| Crystal | System | Functional | Remark | Result |
|---|---|---|---|---|
| a-In-Zn-O (cation ratio In:Zn = 1:2) | Zn atom (neighbours O at 1.95, 1.96 and 2.02 Å; H at 1.62 Å; nearest metal Zn at 2.65 Å; 1.62 Å from the defect) at an O vacancy holding one H (charge -1; as H on metal; the missing O was bonded to 3 Zn; nearest metals Zn at 1.7 Å, Zn at 1.7 Å, Zn at 2.8 Å, Zn at 3.1 Å and In at 3.1 Å) | LAK on r²SCAN geometries | such values missed their lab check; a learned potential made the glass; it may ionize in a larger cell; metals trap two of the electrons, and in HSE06 such forms are almost never as stable as charge +1; includes a lasting rearrangement of the glass | quadrupole coupling C_Q of ⁶⁷Zn 19.0 MHz; field-gradient asymmetry η 0.78 |
| CH<sub>2</sub>CHCH<sub>2</sub>* scission to CH<sub>2</sub>CHCH* + H* over Ni-terminated δ-phase Ni<sub>2</sub>Si (100) (lattice axes b < a < c) carrying 5.7 preadsorbed SiCl per nm² | supercell area of 1.05 nm² | rev-vdW-DF2 | this method missed its lab check on clean surfaces' barriers; the layer rearranges into a higher form than its reference, and a lower one may exist | activation barrier from the adsorbed reactant 1.38 eV; reverse activation barrier from the separately adsorbed products 0.91 eV; energy of the transition state less that on the clean surface, both relative to the gas 0.93 eV |
| an extra Sn atom in amorphous SiOCN with 11% H | charge 0, mean over cells' lowest sites | r2SCAN | not checked against measurements; the glass is a bond-switching model | solution energy (against bulk Sn) 1.24 eV; solution energy (against a free Sn atom) -1.89 eV |
| a-InGaZnO (In:Ga:Zn = 1:4:1) | O atom (bonded to 1 In, 1 Ga and 2 Zn; 3.26 Å from the defect) at an O vacancy (charge 0; the missing O was bonded to 3 Ga; nearest metals Ga at 1.2 Å, Ga at 1.7 Å, Ga at 3.0 Å, Zn at 3.1 Å and Ga at 3.5 Å) | HSE06 on r²SCAN geometries | such values missed their lab check; a learned potential made the glass | quadrupole coupling C_Q of ¹⁷O 3.89 MHz |